BaGaMgSn2 [I-4m2, no. 119]; r²SCAN; field gradient Vzz (Sn) -20.8 ×10²¹ V/m²; field gradient's asymmetry (Sn) 0.28
GaPdSi2Sr [I-4m2, no. 119]; r²SCAN; field gradient Vzz (Si) -2.11 ×10²¹ V/m²; field gradient's asymmetry (Si) 0.17
BiIn2Pd8 [P4/mmm, no. 123]; r²SCAN; field gradient Vzz (In) -0.73 ×10²¹ V/m²; field gradient's asymmetry (In) 0.00; quadrupole coupling size (In) 13.6 MHz; highest NQR line (In) 2.27 MHz; field gradient Vzz (Bi) -26.3 ×10²¹ V/m²; field gradient's asymmetry (Bi) 0.00
SiYZn [P-6m2, no. 187]; r²SCAN; field gradient Vzz (Si) -0.27 ×10²¹ V/m²; field gradient's asymmetry (Si) 0.00
EuIn2Rh [Cmcm, no. 63]; r²SCAN; field gradient Vzz (Eu) 9.51 ×10²¹ V/m²; field gradient's asymmetry (Eu) 0.78; quadrupole coupling size (Eu) 208 MHz; highest NQR line (Eu) 56.9 MHz; field gradient Vzz (Rh) 7.94 ×10²¹ V/m²; field gradient's asymmetry (Rh) 0.14
K2AgPuCl6 [P21/c]; r2SCAN+U; field gradient Vzz (K) -0.72 ×10²¹ V/m²; field gradient's asymmetry (K) 0.49; quadrupole coupling size (K) 1.04 MHz; highest NQR line (K) 0.543 MHz; field gradient Vzz (Ag) 1.65 ×10²¹ V/m²; field gradient's asymmetry (Ag) 0.50
CsLiSi2O5 [P21]; r²SCAN; field gradient Vzz (Cs) 10.2 ×10²¹ V/m²; field gradient's asymmetry (Cs) 0.55; quadrupole coupling size (Cs) 0.848 MHz; highest NQR line (Cs) 0.176 MHz; field gradient Vzz (Li) 0.25 ×10²¹ V/m²; field gradient's asymmetry (Li) 0.48
BiCrGeO5 [P-1, no. 2]; r2SCAN+U; field gradient Vzz (Bi) -59.3 ×10²¹ V/m²; field gradient's asymmetry (Bi) 0.19; quadrupole coupling size (Bi) 605 MHz; highest NQR line (Bi) 101 MHz; field gradient Vzz (Ge) 4.78 ×10²¹ V/m²; field gradient's asymmetry (Ge) 0.38
CuLa2Se5Ti [Cmc21, no. 36]; r²SCAN; field gradient Vzz (Cu) 4.02 ×10²¹ V/m²; field gradient's asymmetry (Cu) 0.25; quadrupole coupling size (Cu) 21.4 MHz; highest NQR line (Cu) 10.8 MHz; field gradient Vzz (Ti) 2.79 ×10²¹ V/m²; field gradient's asymmetry (Ti) 0.17
C13H12Br2N4OPb [P-1, no. 2]; r2SCAN+rVV10; field gradient Vzz (Pb) -4.92 ×10²¹ V/m²; field gradient's asymmetry (Pb) 0.95; field gradient Vzz (O) -14.7 ×10²¹ V/m²; field gradient's asymmetry (O) 0.32; quadrupole coupling size (O) 9.11 MHz; highest NQR line (O) 2.68 MHz
C2GaSY4 [P-6m2, no. 187]; r²SCAN; field gradient Vzz (S) 2.00 ×10²¹ V/m²; field gradient's asymmetry (S) 0.00; quadrupole coupling size (S) 3.35 MHz; highest NQR line (S) 1.68 MHz
AlGe3La2Pd4 [P-4m2, no. 115]; r²SCAN; field gradient Vzz (La) 3.99 ×10²¹ V/m²; field gradient's asymmetry (La) 0.86; quadrupole coupling size (La) 19.9 MHz; highest NQR line (La) 3.92 MHz; field gradient Vzz (Al) -1.71 ×10²¹ V/m²; field gradient's asymmetry (Al) 0.00